First-principles data

1. CdSn5O6 (Cm), -1.5% uniaxial strain along [100]: PBE+D3(BJ) maximum first-shell bond length around oxygen 2.335 Å, mean strain normal to the load axis 0.228 %
2. HfGeSi2O8 (Pmmm, no. 47), at 5 GPa: r²SCAN maximum first-shell bond length around oxygen 1.959 Å, volumetric strain -1.834 %
3. Zn4Cd3MgO8 (Pm, no. 6), +1.5% uniaxial strain along [001]: GGA-PBEsol maximum first-shell bond length around oxygen 2.221 Å, mean strain normal to the load axis -0.573 %
4. ordered Ge0.5Si0.5O2 (P2, no. 3), -1% uniaxial strain along [001]: r²SCAN maximum first-shell bond length around oxygen 1.742 Å, mean strain normal to the load axis 0.199 %
5. Ga2Al2GeO8 (Cm), +2% uniaxial strain along [001]: GGA-PBEsol maximum first-shell bond length around oxygen 2.090 Å, mean strain normal to the load axis -0.691 %
6. HfZr2TiO8 (Cmm2), -4.5% biaxial strain in the (001) plane: r²SCAN maximum first-shell bond length around oxygen 2.118 Å, strain along the (001) plane normal 3.401 %
7. WTiO5 (Pmn21, no. 31), +1% biaxial strain in the (001) plane: GGA-PBEsol maximum first-shell bond length around oxygen 2.005 Å, strain along the (001) plane normal -0.778 %
8. Zn3CdMg2O6 (Pmmm, no. 47), +0.8% biaxial strain in the (001) plane: r²SCAN maximum first-shell bond length around oxygen 2.303 Å, strain along the (001) plane normal -0.570 %
9. ScAlO3 (scandium orthoaluminate) (C2/m, no. 12), -1.5% biaxial strain in the (001) plane: DFT-LDA maximum first-shell bond length around oxygen 2.236 Å, strain along the (001) plane normal 1.080 %
10. SnGeSi2O8 (Cmmm, no. 65), at 10 GPa: GGA-PBEsol maximum first-shell bond length around oxygen 2.182 Å, volumetric strain -3.637 %
11. RuTiO4 (Cmmm, no. 65), -1.5% biaxial strain in the (100) plane: GGA-PBE maximum first-shell bond length around oxygen 2.001 Å, strain along the (100) plane normal 0.507 %
12. orthorhombic barium titanium oxide, +0.75% uniaxial strain along [001]: GGA-PBEsol maximum first-shell bond length around oxygen 1.984 Å, mean strain normal to the load axis -0.094 %
13. Rb2TeO3 (rubidium tellurite) (C2/m, no. 12), +1% biaxial strain in the (010) plane: GGA-PBEsol maximum first-shell bond length around oxygen 1.874 Å, strain along the (010) plane normal -0.649 %
14. ScNbO4 (Cmmm), +3% uniaxial strain along [010]: GGA-PBE maximum first-shell bond length around oxygen 2.255 Å, mean strain normal to the load axis -0.321 %
15. Al3As2PO12 (C2, no. 5), -0.8% uniaxial strain along [001]: GGA-PBE maximum first-shell bond length around oxygen 1.769 Å, mean strain normal to the load axis 0.195 %
16. güggenite (Cu2MgO3), -3% biaxial strain in the (001) plane: GGA-PBEsol maximum first-shell bond length around oxygen 2.221 Å, strain along the (001) plane normal 3.515 %
17. WRuO4 (Cmmm), -1.5% biaxial strain in the (100) plane: GGA-PBEsol maximum first-shell bond length around oxygen 2.009 Å, strain along the (100) plane normal 0.558 %
18. SnSiO4 (Cmmm): GGA-PBEsol maximum first-shell bond length around oxygen 2.279 Å
19. Ta2O5 (tantalum(V) oxide) (Cmmm, no. 65): GGA-PBE maximum first-shell bond length around oxygen 2.226 Å
20. ordered W0.75Mo0.25O3 (Cm, no. 8), at 5 GPa: r²SCAN maximum first-shell bond length around oxygen 1.977 Å, volumetric strain -2.836 %
21. HfO2 (Pca21), -1% uniaxial strain along [100]: GGA-PBE maximum first-shell bond length around oxygen 2.242 Å, mean strain normal to the load axis 0.233 %
22. HfPbO2S (Pmm2, no. 25), at 8 GPa: GGA-PBEsol maximum first-shell bond length around oxygen 2.017 Å, volumetric strain -5.492 %
23. Pb3Ti2SnO9 (Cm), -0.75% biaxial strain in the (001) plane: GGA-PBE maximum first-shell bond length around oxygen 2.068 Å, strain along the (001) plane normal 0.432 %
24. NbZrHf2O8 (Pmm2, no. 25): GGA-PBE maximum first-shell bond length around oxygen 2.075 Å